Simulation summary

Mn3PtH (P-4m2, No. 115)
functional: r²SCAN
formation energy: -0.4 eV/atom

Ni2Pd11InTe4 (P4/mmm, No. 123)
functional: PBEsol
formation energy: -0.3 eV/atom

NbP2Se7 (Pbam, No. 55)
functional: r²SCAN+rVV10
formation energy: -0.4 eV/atom

Ba8MgCr2TiRu4O24 (P4/mmm, No. 123)
functional: r²SCAN
formation energy: -2.5 eV/atom

CmPS3 (P-1, No. 2)
functional: r²SCAN+rVV10
formation energy: -1.2 eV/atom

RhVS3 (R-3, No. 148)
functional: r²SCAN+rVV10
formation energy: -0.9 eV/atom

BaV2Se4 (I422, No. 97)
functional: r²SCAN
formation energy: -1.3 eV/atom

UReO6 (R-3, No. 148)
functional: r²SCAN+rVV10
formation energy: -2.4 eV/atom

AlMoO3(PO4) (P21/c)
functional: r²SCAN+rVV10
formation energy: -2.5 eV/atom

LiP (P21/c)
functional: r²SCAN
formation energy: -0.6 eV/atom

ordered Hg0.4Zn0.6Te (P3_221, No. 154)
functional: r²SCAN+rVV10
formation energy: -0.3 eV/atom

Sr3AuPO2 (P3, No. 143)
functional: r²SCAN
formation energy: -2.0 eV/atom

PtWCl6 (C2/m, No. 12)
functional: r²SCAN
formation energy: -0.9 eV/atom

MnSnS2 (Pnma, No. 62)
functional: r²SCAN+rVV10
formation energy: -0.8 eV/atom

SrMnO2(SO4) (P-1, No. 2)
functional: r²SCAN+U
formation energy: -2.2 eV/atom

cubic silver oxide (Pn-3m, No. 224)
functional: r²SCAN+rVV10
formation energy: -0.1 eV/atom
expt.: formation enthalpy = -31.1 kJ/mol, or -0.107 eV/atom (298.15 K)

CuAuO(SeO3) (P-1, No. 2)
functional: r²SCAN+rVV10
formation energy: -0.6 eV/atom

HfSiF8 (R-3m, No. 166)
functional: r²SCAN+rVV10
formation energy: -3.6 eV/atom

BiHg3Se4Br (P63mc)
functional: r²SCAN+rVV10
formation energy: -0.3 eV/atom

Bi2IrO5 (C2/m, No. 12)
functional: r²SCAN+rVV10
formation energy: -1.1 eV/atom

Y2Cu2MgS5 (P2_1/c, No. 14)
functional: r²SCAN
formation energy: -1.6 eV/atom

Na2BeS2 (Ibam, No. 72)
functional: HSE06
formation energy: -1.2 eV/atom

MnRuO3 (R-3, No. 148)
functional: r²SCAN+U
formation energy: -1.6 eV/atom

Mg4VO5 (P-3m1)
functional: r²SCAN
formation energy: -2.8 eV/atom